DFT results

Formula; Space group; System; Theory; Remark; Result
isolated system of one neutral nickel atom and one neutral tellurium atom; -; lowest state found, V(r)/(Z_1Z_2e²/4πε_0r); scalar-relativistic r2SCAN; not checked against measurements; "screening function of the repulsive pair potential at 1.3 Å 0.00231; screening function of the repulsive pair potential at 1.4 Å 0.00149; screening function of the repulsive pair potential at 1.5 Å 0.000917; screening function of the repulsive pair potential at 1.6 Å 0.000507; screening function of the repulsive pair potential at 1.8 Å 1.18e-05; screening function of the repulsive pair potential at 2 Å -0.000224"
distorted cubic TaN(100) without adsorbates; -; "surface Ta atom (bonded to 5 N, and to O of the adsorbate; 0.7 Å below the adsorbate-free surface's top heavy atom; one of 2 alike) beside intact adsorbed Mo(CO)6, coverage = 0.65/nm2"; r2SCAN+rVV10; "the thin slab distorts; the surface is metastable, as it has a lower form"; "shortest Ta–N bond length 2.10 angstrom; largest bond length d(Ta–N) 2.31 angstrom; Ta–O(ads) bond length 2.27 angstrom"
amorphous indium gallium oxide with an atomic In:Ga ratio of 3:1; -; "In atom (bonded to 6 O; 3.93 Å from the defect) at interstitial H (charge +1; as a hydroxyl; nearest metals In at 2.6 Å, In at 2.7 Å, In at 2.8 Å, Ga at 2.9 Å and In at 3.5 Å)"; r²SCAN; "not checked against measurements; a learned potential made the glass; without the cell's charged background, about 0.2 eV higher per unit of positive charge; with the core hole its sign may differ"; "In 1s XPS binding energy shift (initial-state approximation) referenced to the mean of all In sites in the defect-free film 0.17 eV; In 1s binding energy shift without final-state effects, relative to the same atom in the absence of the defect 0.09 eV"
model Ru native oxide: disordered RuO2 overlayer on Ru(0001), 3.8 OH per nm²; -; "reaction Hf(NMe2)4 → C8H23HfN4* + H* (by C-H scission; Hf(NMe2)4 = tetrakis(dimethylamido)hafnium) at a full inhibitor layer of (dimethylamino)trimethylsilane (bound by SiMe3(NMe2) + H* → SiC3H9* + C2H7N; 2.5 per nm²), cell footprint 1.57 nm²"; r2SCAN+rVV10; "not checked against measurements; one patch of a glass that a learned potential made"; "transition-state energy referenced to the reactants at infinite separation 0.44 eV; activation energy from the adsorbed state 1.16 eV; E_TS(inhibited) − E_TS(uninhibited), each at its best site 2.75 eV; reaction energy with the products still adsorbed, referenced to the separated reactants -0.19 eV"
monoclinic zirconium(IV) oxide; P21/c, monoclinic; Cr on the Zr site (Cr(Zr)), spin-polarized, total moment 3 μB at charge state -1 and 4 μB at charge state -2; DD-r2SCAN; -; "ΔQ (-1/-2) 5.99 amu^½ Å; maximum displacement of any atom between the q = -1 and q = -2 geometries 0.67 angstrom"
amorphous HfO2 surface with OH at an areal density of 6.7 nm⁻²; -; N atom (bonded to 2 C and Si) of intact adsorbed SiMe2(NMe2)2, coverage = 0.84/nm2; PBEsol ΔSCF on r2SCAN+rVV10 geometries; "its lab check passed, but had no case like this; one small patch, and a learned potential made the glass"; binding energy E_b of the nitrogen 1s level with respect to the vacuum level of the surface without adsorbates (calibrated to one measured line) 403.34 eV
pristine α-Al2O3(0001); -; N atom (bonded to 2 C and Zr) of intact adsorbed Zr(NMe2)4, coverage = 0.73/nm2; PBEsol ΔSCF on r2SCAN+rVV10 geometries; its lab check passed, but had no case like this; binding energy E_b of the nitrogen 1s level with respect to the vacuum level of the surface without adsorbates (calibrated to one measured line) 402.99 eV
isolated system of one neutral iron atom and one neutral niobium atom; -; lowest state found, head-on (180° c.m. scattering), c.m. energies; scalar-relativistic LDA; not checked against measurements; "minimum internuclear distance at a collision energy of 1 eV 1.434 angstrom; minimum internuclear distance at a collision energy of 3 eV 1.399 angstrom; minimum internuclear distance at a collision energy of 10 eV 1.313 angstrom; minimum internuclear distance at a collision energy of 30 eV 1.179 angstrom; minimum internuclear distance at a collision energy of 100 eV 0.981 angstrom; minimum internuclear distance at a collision energy of 300 eV 0.791 angstrom"
adsorbate-free Ir(111); -; "Sn atom (in C6H18N3Sn; bonded to 3 N, and to Ir of the surface) of reacted Sn(NMe2)4 (split into C6H18N3Sn (on Ir) and C2H6N (on Ir)), coverage = 0.98/nm2"; PBEsol ΔSCF on r2SCAN+rVV10 geometries; "its lab check passed, but had no case like this; its calibration, in a metal, may not carry over; other products may be lower"; Sn 3d5/2 binding energy (referenced to the Fermi level, calibrated to one measured line) 485.63 eV
isolated system of one neutral cadmium atom and one neutral cesium atom; -; unrestricted formalism, lowest electronic state obtained; scalar-relativistic r2SCAN; -; "⟨S²⟩ value at R = 0.35 Å 0.75; ⟨S²⟩ value at R = 0.4 Å 0.76; ⟨S²⟩ value at R = 0.45 Å 0.75; ⟨S²⟩ value at R = 0.5 Å 3.76; ⟨S²⟩ value at R = 0.6 Å 4.76; ⟨S²⟩ value at R = 0.7 Å 8.75"
isolated system of one neutral chromium atom and one neutral cesium atom; -; lowest state found, V(r)/(Z_1Z_2e²/4πε_0r); scalar-relativistic r2SCAN; not checked against measurements; "screening function of the repulsive pair potential at 0.7 Å 0.0239; screening function of the repulsive pair potential at 0.8 Å 0.0172; screening function of the repulsive pair potential at 0.9 Å 0.0125; screening function of the repulsive pair potential at 1 Å 0.00899; screening function of the repulsive pair potential at 1.1 Å 0.00647; screening function of the repulsive pair potential at 1.2 Å 0.00476"
Ta/N co-doped HfO2 (antipolar o-phase, Pbca, 12.5% Ta on cation sites, 6.25% N on anion sites); -; fully relaxed, single Hf28Ta4O60N4 SQS; r2SCAN+rVV10; not checked against measurements; calculated band gap (counting any defect levels) 3.3 eV
underdense amorphous InGaZnO4 of density 5.24 g/cm³; -; "O atom (bonded to 3 Ga; 3.80 Å from the defect) at an O vacancy holding one H (charge +1; as H on metal; the missing O was bonded to 2 In and 1 Ga; nearest metals In at 2.0 Å, Ga at 2.0 Å, In at 2.1 Å, Ga at 3.0 Å and In at 3.5 Å)"; HSE06 on r2SCAN geometries; "such values missed their lab check; a learned potential made the glass"; nuclear quadrupole coupling constant C_Q of ¹⁷O 5.03 MHz
H2Se adsorbed on bare Co(0001); -; coverage 1.19 per nm², intact; r2SCAN+rVV10; "a lower site may have been missed; at best metastable, as a reacted form is lower in r2SCAN+rVV10"; "surface deformation energy 0.10 eV; adsorbate contribution to the deformation energy 0.02 eV; interaction energy of the strained adsorbate and surface in the distortion/interaction analysis -0.85 eV; non-local dispersion part of the adsorption energy -0.26 eV; ZPE change on adsorption 0.03 eV; highest harmonic wavenumber of the adsorbate 2174 1/cm"
wurtzite GaN; P63mc; H on N's site, neutral, H relaxed off the site, like an interstitial beside a vacancy, averaged over directions; PBEsol (partly with r2SCAN force constants) + T-matrix and Boltzmann transport; "the same calculation in r2SCAN missed its lab check; rough, as it's largely extrapolated to long waves; from a small supercell, whose images affect the defect strongly"; phonon thermal conductivity at room temperature and a defect density of 1 × 10²¹ cm⁻³ 23.8 W m-1 K-1
HfO2/SiO2 bilayer on (001)-oriented Si0.75Ge0.25 epitaxially strained to the Si lattice; -; "O atom (bonded to 2 Si at 1.61 to 1.64 Å with an angle of 139°; 3.5 Å from the defect's centre; 0.8 Å into the amorphous SiO2 from the Si0.75Ge0.25/SiO2 interface at the channel's lower face) at a Si dangling bond (backed by two Ge and one Si) (charge 0; spin moment 1 μB; 0.6 Å into the Si0.75Ge0.25 from the Si0.75Ge0.25/SiO2 interface at the channel's lower face) in a stack"; r2SCAN ΔSCF on HSE06 geometries; "atoms' shifts narrowly missed their lab check; one small model of the interface; the alloy is an ordered stand-in; the mean of any spin-split line"; E_B(O 1s, with defect) − E_B(O 1s, same atom without defect) -0.06 eV